{"compound": "YLuS3", "space_group": "R32", "method": "PBE", "harmonic average of the effective mass of holes over crystal directions [mₑ]": 0.606}
{"compound": "rock salt ScN", "space_group": "Fm-3m", "method": "r2SCAN+rVV10", "theoretical VBM–CBM gap [eV]": 0.26, "measured": "band gap 0.9 eV"}
{"compound": "InGaAlAs3(010) surface", "space_group": "Imm2", "system": "8.2 Å film", "method": "PBEsol+D3", "remark": "doubtful: it includes the strain energy of another functional's geometry", "E_surf [J/m2]": 0.82}
{"compound": "phosgenite-type Pb2CO3Br2", "method": "PBEsol", "E_f [eV/atom]": -1.31}
{"compound": "LaYScTl9", "space_group": "P3m1", "method": "PBEsol", "theoretical VBM–CBM gap [eV]": 0.00}
{"compound": "NaAgO", "space_group": "F-43m", "system": "(110) surface, 4.0 Å film", "method": "PBE", "IP [eV]": 4.80}
{"compound": "NaMnP", "space_group": "P4/nmm", "method": "r²SCAN", "magnetic moment [Bohr magnetons per atom]": 0.66}
{"compound": "BaZrO2", "space_group": "R3m", "system": "(11-20) surface, 5.6 Å film", "method": "PBE", "remark": "doubtful: the gap is so narrow that the bands may be crossed or inverted", "theoretical VBM–CBM gap [eV]": 0.11}
{"compound": "SnGe2SeTe2(11-20) surface", "space_group": "P3m1", "system": "8.3 Å film", "method": "HSE06", "theoretical direct band gap [eV]": 1.006}
{"compound": "RuNiSi4", "system": "(101)-oriented film, about 13 Å thick ({111} on the underlying cubic axes)", "method": "vdW-DF-cx", "electron work function [eV]": 5.11}
{"compound": "HgZnSe2(11-20) surface", "space_group": "P3m1", "system": "6.3 Å film", "method": "PBE", "IP [eV]": 5.73}
{"compound": "MgV2O6", "space_group": "C2/m", "method": "HSE06", "theoretical largest eigenvalue gap in the neighborhood of the Fermi level [eV]": 4.120, "theoretical gap between the highest occupied and lowest unoccupied levels [eV]": 4.120}